At the transition-state theory on ωB97M-V//r²SCAN+rVV10 level, the reaction O-H* + Mo(PhEt)2 → O-Mo(PhEt)(PhEt·H)* (Mo(PhEt)2 = bis(ethylbenzene)molybdenum) on amorphous Si2N2O with 1.7 NH2, 3.4 OH and 3.4 NH per nm² (1.18 nm² cell, gas at 10 Pa) (remark: r2SCAN+rVV10 missed its lab check on sticking probabilities; a higher saddle may lie on the way; a lower path may exist; an unconfirmed saddle; from a constrained structure, not a true saddle; its edge-sharing tetrahedra may be unusually reactive; one patch of a glass that a learned potential made; the slab has a lower form) shows a Arrhenius activation energy of the reaction from the adsorbed state (250 °C) of 1.67 eV, a log10 of the rate constant of the reaction from the adsorbed state in s⁻¹ (250 °C) of -4.2, a log10 of the reverse rate constant in s⁻¹ (250 °C) of 5.6 and a log10 of the forward rate per site in s⁻¹, ignoring the reverse reaction (250 °C) of -8.7. At the transition-state theory on optB88-vdW//r²SCAN+rVV10 level, the reaction O-H* + HfCl4 → O-HfCl3* + HCl at a full inhibitor layer of 3-hexyne (bound by hexyne + H* → C6H11*; 2.8 per nm²) on wurtzite CoO(0001) with 5.7 bridging OH per nm² (a model of native cobalt oxide) (1.40 nm² periodic slab, gas held at 10 Pa) (remark: not checked against measurements; from a constrained structure, not a true saddle; the true top may be higher; this method nearly closes the oxide's gap; with estimated vibrations) shows a Arrhenius activation energy of the reaction from the adsorbed state (250 °C) of 0.80 eV, a log10 of the rate constant of the reaction from the adsorbed state in s⁻¹ (250 °C) of 4.0 and a log10 of the reaction probability per collision (250 °C) of -8.9. At the transition-state theory on optB88-vdW//r²SCAN+rVV10 level, the reaction Ru(EtCp)2 → C14H17Ru* + H* (by C-H scission; Ru(EtCp)2 = bis(ethylcyclopentadienyl)ruthenium) at a full inhibitor layer of butyl(dimethylamino)dimethylsilane (bound by SiMe2(nBu)(NMe2) → SiC8H20N* + ½ H2; 1.3 per nm²) on bare Cu(111) (1.48 nm² cell, gas at 10 Pa) (remark: not checked against measurements; an unconfirmed saddle; with estimated vibrations) shows a Arrhenius activation energy of the reaction from the adsorbed state (250 °C) of 1.78 eV, a log10 of the rate constant of the reaction from the adsorbed state in s⁻¹ (250 °C) of -3.3, a log10 of the reverse rate constant in s⁻¹ (250 °C) of 2.7 and a log10 of the reaction probability per collision (250 °C) of -12.0. At the transition-state theory on HSE06-D3(BJ)//r²SCAN+rVV10 level, the reaction Mo(NMe2)3* + H2 → MoH(NMe2)2* + HNMe2 on AlN(0001), with NH2 on three in four of the top Al atoms and NH3 on the rest, carrying the product of N-H* + Mo(NMe2)4 → N-Mo(NMe2)3* + HNMe2 (1.00 nm² periodic slab, gas held at 10 Pa) (remark: not checked against measurements; the polar slab has an unscreened field; the precursor's own reaction is doubtful; the reference surface relaxed to a lower form) shows a Arrhenius activation energy of the reaction from the adsorbed state (250 °C) of 1.21 eV, a log10 of the rate constant of the reaction from the adsorbed state in s⁻¹ (250 °C) of -1.8, a log10 of the reverse rate constant in s⁻¹ (250 °C) of 7.8 and a log10 of the reaction probability per collision (250 °C) of -14.1. According to transition-state theory on optB88-vdW//r²SCAN+rVV10, the reaction C8H18O3P* + H2 → OctPO3H2 + H* at a full inhibitor layer of octylphosphonic acid (bound by OctPO3H2 + OH* → PC8H18O3* + H2O; 4.1 per nm²) on amorphous SiO2 with 4.1 OH/nm² (1.45 nm² periodic slab, gas held at 10 Pa) (remark: r2SCAN+rVV10 missed its lab check on layers' densities and losses; one patch of a glass that a learned potential made; the reference surface relaxed to a lower form; the slab has a lower form) has a Arrhenius activation energy of the reaction from the adsorbed state (250 °C) of 1.56 eV, a log10 of the rate constant of the reaction from the adsorbed state in s⁻¹ (250 °C) of -3.7, a log10 of the reverse rate constant in s⁻¹ (250 °C) of 6.3, a Arrhenius activation energy of desorption of the gaseous product (250 °C) of 1.62 eV, a log10 of the rate constant of desorption of the gaseous product in s⁻¹ (250 °C) of 5.9 and a log10 of the reaction probability per collision (250 °C) of -17.6. At the transition-state theory on r²SCAN+rVV10 level, the reaction Cu(hfac)2 → C10HCuF12O4* + H* (by C-H scission; Cu(hfac)2 = bis(hexafluoroacetylacetonato)copper) on clean ruthenium (0001) surface (1.57 nm² periodic slab, gas held at 10 Pa) (remark: this method missed its lab check on sticking probabilities; crowded by its periodic images; the adsorbed molecule has a nearly broken bond) shows a Arrhenius activation energy of the reaction from the adsorbed state (250 °C) of 1.43 eV, a log10 of the prefactor of the reaction from the adsorbed state in s⁻¹ (250 °C) of 13.5 and a log10 of the rate constant of the reaction from the adsorbed state in s⁻¹ (250 °C) of -0.3. According to transition-state theory on rev-vdW-DF2//r²SCAN+rVV10, the reaction [C4H10O3P]* + Ru(tmm)(CO)3 → [C4H10O3P]Ru(tmm)(CO)2* + CO (Ru(tmm)(CO)3 = tricarbonyl(trimethylenemethane)ruthenium) at a full inhibitor layer of butylphosphonic acid (bound by BuPO3H2 → PC4H10O3* + ½ H2; 4.8 per nm²) on clean platinum (111) surface (1.67 nm² periodic slab, gas held at 10 Pa) (remark: not checked against measurements; an unconfirmed saddle; with estimated vibrations) has a Arrhenius activation energy of the reaction from the adsorbed state (250 °C) of 1.64 eV, a log10 of the rate constant of the reaction from the adsorbed state in s⁻¹ (250 °C) of -4.0, a log10 of the reverse rate constant in s⁻¹ (250 °C) of 10.8 and a log10 of the reaction probability per collision (250 °C) of -19.7. According to transition-state theory on ωB97M-V//r²SCAN+rVV10, the reaction RuCp2 → Ru(C5H5)* + C5H5* (RuCp2 = bis(cyclopentadienyl)ruthenium) on bare amorphous HfO2 (1.19 nm² cell, gas at 10 Pa) (remark: r2SCAN+rVV10 missed its lab check on sticking probabilities; an approximate top, which may be no true saddle; one patch of a glass that a learned potential made) has a Arrhenius activation energy of the reaction from the adsorbed state (250 °C) of 1.80 eV, a log10 of the rate constant of the reaction from the adsorbed state in s⁻¹ (250 °C) of -4.4, a log10 of the reverse rate constant in s⁻¹ (250 °C) of -0.6 and a log10 of the forward rate per site in s⁻¹, ignoring the reverse reaction (250 °C) of -6.0. At the transition-state theory on rev-vdW-DF2//r²SCAN+rVV10 level, the reaction Hf(NMe2)4 → C8H23HfN4* + H* (by C-H scission; Hf(NMe2)4 = tetrakis(dimethylamido)hafnium) at a full inhibitor layer of (3-aminopropyl)triethoxysilane (bound by APTES → SiC7H18NO2* + C2H5O*; 1.3 per nm²), less one molecule per cell, on clean tungsten (110) surface (1.48 nm² periodic slab, gas held at 10 Pa) (remark: not checked against measurements; an unconfirmed saddle; with estimated vibrations) shows a Arrhenius activation energy of the reaction from the adsorbed state (250 °C) of 0.57 eV, a log10 of the rate constant of the reaction from the adsorbed state in s⁻¹ (250 °C) of 7.6, a log10 of the reverse rate constant in s⁻¹ (250 °C) of 1.2 and a log10 of the reaction probability per collision (250 °C) of 0.0. According to transition-state theory on optB88-vdW//r²SCAN+rVV10, the reaction BuSH → SBu* + H* (by S-H scission, on the surface's metal atoms; BuSH = butanethiol) on pristine cubic TaN(100), distorted (1.54 nm² periodic slab, gas held at 10 Pa) (remark: r2SCAN+rVV10 missed its lab check on sticking probabilities; a structure isn't fully relaxed; its electronic state is in doubt; the ideal slab's distortion is peculiar to this cell) has a Arrhenius activation energy of the reaction from the adsorbed state (250 °C) of 0.07 eV, a log10 of the rate constant of the reaction from the adsorbed state in s⁻¹ (250 °C) of 12.4, a log10 of the reverse rate constant in s⁻¹ (250 °C) of 0.6 and a log10 of the reaction probability per collision (250 °C) of 0.0. At the transition-state theory on ωB97M-V//r²SCAN+rVV10 level, the reaction Ru(C5H5)(CO)2* + H2 → RuH(C5H5)(CO)2* + H* (with that H on an atom that held the fragment, and then RuC7H6O2 leaves to the gas) on amorphous WO3 with 4.1 OH per nm² (a model of tungsten's native oxide), carrying the product of O-H* + RuCpEt(CO)2 → O-Ru(C5H5)(CO)2* + C2H6 (1.46 nm² periodic slab, gas held at 10 Pa) (remark: not checked against measurements; one patch of a glass that a learned potential made; the precursor's own reaction is doubtful) shows a Arrhenius activation energy of the reaction from the adsorbed state (250 °C) of 1.10 eV, a log10 of the rate constant of the reaction from the adsorbed state in s⁻¹ (250 °C) of 1.8, a log10 of the reverse rate constant in s⁻¹ (250 °C) of 3.3, a Arrhenius activation energy of desorption of the gaseous product (250 °C) of 0.84 eV, a log10 of the rate constant of desorption of the gaseous product in s⁻¹ (250 °C) of 9.9 and a log10 of the reaction probability per collision (250 °C) of -11.5. At the transition-state theory on rev-vdW-DF2//r²SCAN+rVV10 level, the reaction Ru(EtCp)2 → Ru(EtCp)* + EtCp* (Ru(EtCp)2 = bis(ethylcyclopentadienyl)ruthenium) on amorphous Al2O3 with 7.2 F per nm² (1.11 nm² cell, gas at 10 Pa) (remark: this method missed its lab check on sticking probabilities; an unconfirmed saddle; crowded by its periodic images; one patch of a glass that a learned potential made; the saddle may be that of another motion; the slab has a lower form; with estimated vibrations) shows a Arrhenius activation energy of the reaction from the adsorbed state (250 °C) of 3.57 eV, a log10 of the rate constant of the reaction from the adsorbed state in s⁻¹ (250 °C) of -21.5, a log10 of the reverse rate constant in s⁻¹ (250 °C) of 9.4 and a log10 of the forward rate per site in s⁻¹, ignoring the reverse reaction (250 °C) of -25.1. At the transition-state theory on rev-vdW-DF2//r²SCAN+rVV10 level, the reaction Ru(EtCp)2 → C14H17Ru* + H* (by C-H scission, on the surface's metal atoms; Ru(EtCp)2 = bis(ethylcyclopentadienyl)ruthenium) at a full inhibitor layer of octylphosphonic acid (bound by OctPO3H2 → PC8H18O3* + ½ H2; 5.0 per nm²), less one molecule per cell, on bare TiN(100) surface (1.78 nm² periodic slab, gas held at 10 Pa) (remark: not checked against measurements; a lower path may exist; from a constrained structure, not a true saddle; its electronic state is in doubt; with estimated vibrations) shows a Arrhenius activation energy of the reaction from the adsorbed state (250 °C) of 3.56 eV and a log10 of the rate constant of the reaction from the adsorbed state in s⁻¹ (250 °C) of -20.8. At the transition-state theory on optB88-vdW//r²SCAN+rVV10 level, the reaction Mo(CO)6 → Mo(CO)5* + CO* at a full inhibitor layer of octylphosphonic acid (bound by OctPO3H2 → PC8H18O3* + ½ H2; 5.9 per nm²), less one molecule per cell, on clean molybdenum (110) surface (1.54 nm² periodic slab, gas held at 10 Pa) (remark: not checked against measurements; from a constrained structure, not a true saddle; other bonds change too; the inhibitors move aside, over an unknown barrier; the reference layer relaxed to a lower form; the top may be a constrained point on the way into the layer; with estimated vibrations) shows a Arrhenius activation energy of the reaction from the adsorbed state (250 °C) of 4.88 eV, a log10 of the rate constant of the reaction from the adsorbed state in s⁻¹ (250 °C) of -38.0 and a log10 of the reaction probability per collision (250 °C) of -48.1. At the transition-state theory on rev-vdW-DF2//r²SCAN+rVV10 level, the reaction Ru(tmm)(CO)3 → RuC7H6O3* (in which the surface's O-H bond parts; Ru(tmm)(CO)3 = tricarbonyl(trimethylenemethane)ruthenium) at a full inhibitor layer of (dimethylamino)trimethylsilane (bound by SiMe3(NMe2) + H* → SiC3H9* + C2H7N; 2.8 per nm²), less one molecule per cell, on ZnO(0001) (wurtzite, hydroxylated, bridging OH 5.6/nm²) (1.44 nm² periodic slab, gas held at 10 Pa) (remark: not checked against measurements; the polar slab has an unscreened field; with estimated vibrations) shows a Arrhenius activation energy of the reaction from the adsorbed state (250 °C) of 0.64 eV, a log10 of the rate constant of the reaction from the adsorbed state in s⁻¹ (250 °C) of 5.8 and a log10 of the forward rate per site in s⁻¹, ignoring the reverse reaction (250 °C) of -2.3. According to transition-state theory on optB88-vdW//r²SCAN+rVV10, the reaction N-H* + HfCl4 → N-HfCl3* + HCl at a full inhibitor layer of butanethiol (bound by BuSH + NH2* → C4H9S* + NH3; 3.4 per nm²), less one molecule per cell, on 2×1 reconstruction of Si(100) with one NH2 and one H coadsorbed on each dimer and NH2 at the same end of every dimer in a row (1.18 nm² periodic slab, gas held at 10 Pa) (remark: not checked against measurements; from a constrained structure, not a true saddle; with estimated vibrations) has a Arrhenius activation energy of the reaction from the adsorbed state (250 °C) of 1.52 eV, a log10 of the rate constant of the reaction from the adsorbed state in s⁻¹ (250 °C) of -0.3, a log10 of the reverse rate constant in s⁻¹ (250 °C) of 10.4 and a log10 of the reaction probability per collision (250 °C) of -4.2.